First-principles data

## Mg6ZnO7 (space group I4/mmm)
PET-OMAD-S (machine-learned potential) results
G_VRH: 118.5 GPa
modulus of elasticity (Hill average): 287.8 GPa
stiffness matrix element C11: 340.1 GPa
stiffness matrix element C12: 55.66 GPa
stiffness matrix element C13: 107.2 GPa
stiffness matrix element C33: 291.6 GPa

## Mg2Zn3Se3TeS (space group Cm)
PBEsol results
G_VRH: 21.32 GPa
modulus of elasticity (Hill average): 56.69 GPa
maximum zone-centre phonon frequency ω_max of the modelled cell: 336.8 cm-1
excess enthalpy over a mechanical mixture of Cm Mg2Zn3Se3Te2 and Cm Mg2Zn3Se3S2: 17.64 meV per atom
Poisson's ratio (Voigt–Reuss–Hill average): 0.330
vL (polycrystal): 4.363 km s⁻¹

## In7P2Sb5 (space group R3m)
PET-MAD-S 1.6+D3(BJ) (machine-learned potential) results
G_VRH: 21.74 GPa
modulus of elasticity (Hill average): 56.81 GPa
stiffness matrix element C11: 81.45 GPa
stiffness matrix element C12: 33.18 GPa
stiffness matrix element C13: 29.90 GPa
stiffness matrix element C33: 92.77 GPa

## SrCaMgTeO6 (space group Cm)
SevenNet-0+D3(BJ) (machine-learned potential) results
G_VRH: 55.24 GPa
modulus of elasticity (Hill average): 145.3 GPa
maximum zone-centre phonon frequency ω_max of the modelled cell: 755.1 cm-1
Poisson's ratio (Voigt–Reuss–Hill average): 0.315
vL (polycrystal): 6.328 km s⁻¹
transverse sound velocity vt of the polycrystalline aggregate: 3.290 km s⁻¹